Computed values

HSE06 on r²SCAN geometries gives an In atom (neighbours O at 2.06, 2.11, 2.12, 2.13 and 2.13 Å; nearest metal In at 3.19 Å; 3.07 Å from the defect) at interstitial H (charge 0; as H on metal; nearest metals Zn at 1.7 Å, In at 2.2 Å, Zn at 2.5 Å, Ga at 2.8 Å and In at 3.1 Å) in amorphous InGaZnO4 of low density (5.24 g/cm³) (remark: a learned potential made the glass; the structure isn't a minimum in HSE06; this form is never the stable one in HSE06) a l = 0 component of the spin population in the atom's PAW augmentation sphere of -0.001 electrons, a p spin population ρp inside the atom's PAW sphere of -0.002 electrons and a nd↑ − nd↓ in the atom's PAW sphere of 0.000 electrons.